DFT-PBEsol predicts that a neutral Zn vacancy (site 1 of 5) in Mg3Zn5S5Se3 (P3m1) (64-atom cell, from the pure elements) (remark: doubtful) has a formation energy E_f of 3.17 eV.
DFT-r2SCAN gives a neutral Pd-on-Sn antisite in Pd2AgSn (P4/mmm) (32-atom cell, from the pure elements) (remark: doubtful: it relaxed to a cell whose proportions differ from the given one's by over 8%) a formation energy E_f of 0.37 eV.
DFT-HSE06 gives a neutral Br vacancy in Sb4O5Br2 (P21/c) (44-atom cell, from the pure elements) (remark: doubtful: it includes the strain energy of another functional's geometry) a formation energy E_f of 2.51 eV.
MACE-MPA-0 (machine-learned potential) predicts that a neutral S vacancy defect (VS) in a sheet of MnS2 (manganese disulphide) (Mn-rich limit, 36-atom supercell) has a formation energy E_f of 0.22 eV.
r2SCAN+D3(BJ) gives a neutral S interstitial in In8Te4Se3S (P3m1) (48-atom cell, from the pure elements) (remark: doubtful: it includes the strain energy of another functional's geometry) a formation energy E_f of -0.31 eV.
DFT-HSE06 gives a neutral N interstitial defect (N_{i}) in MgCu5 (R32, rhombohedral) (Mg-rich limit, 24-atom supercell) (remark: doubtful: it includes the strain energy of another functional's geometry) a formation energy E_f of 1.70 eV.
MACE-MPA-0 (machine-learned potential) predicts that a neutral Cu vacancy defect (VCu) (next to 3 Al and 9 Cu) in Ag3Cu2Al3 (P3m1, trigonal) (32-atom supercell, referenced to the pure elements) has a formation energy E_f of 0.88 eV.
r2SCAN+D3(BJ) gives a neutral Zr vacancy in ZrTiSe2Te2 (P3m1) (24-atom cell, from the pure elements) a formation energy E_f of 5.37 eV.